First-principles data

(010)-oriented monoclinic Ga₂SeTe₂ surface (#9), 7.0 Å film | LDA | electron affinity: 4.04 eV
monoclinic Zn₄Mg₃O₇ (#5), neutral magnesium vacancy defect (site 2 of 2), 28-atom cell | PBEsol+SOC | total spin magnetic moment of the cell: 1.998 μB | largest on-site spin moment: 0.304 μB | maximum absolute local orbital moment: 0.007 μB
orthorhombic CuAgFeO₄ (#74), neutral silver vacancy defect, 28-atom cell | PBEsol | D(E) averaged from about 0.4 eV below to about 0.4 eV above EF: 0.482 states/eV per atom | spin polarization near the Fermi level: -34.72 % | total spin magnetic moment of the cell: 8.982 μB | largest on-site spin moment: 1.894 μB
monoclinic Ni₁₁HfP (#12), neutral nickel vacancy defect (next to 8 Ni and 2 P), 26-atom cell | r2SCAN | avg. 1NN radial relaxation around the defect (+ outward, − inward): -0.088 Å | max. displacement of host atoms: 0.140 Å
(110)-oriented tetragonal Ga₂SiSe surface (#122), 6.0 Å film | optPBE-vdW | electron affinity: 4.88 eV
(001)-oriented monoclinic VZr₂N₂ surface (#12), 11.0 Å film | r2SCAN+SOC | work function Φ: 3.72 eV
orthorhombic Cu₂Cs₂SSe (#38) | PET-OMat-S (machine-learned potential) | softest optical mode frequency at q = 0 (negative if unstable): 29.11 1/cm
tetragonal ScNaRb₂Br₆ (#87), sulfur replacing bromine (2-fold site), 1 in 30 | PBEsol | total spin magnetic moment of the cell: 1 μB | largest on-site spin moment: 0.554 μB